Simulation summary

compound, symmetry, case, method, substitution energy [eV]
Zr3Ir2NiZn2Ga, No. 8, "Hf atom occupying a Zr lattice site (HfZr) (site 1 of 2), 1 out of 9", DFT (PBEsol), 0.02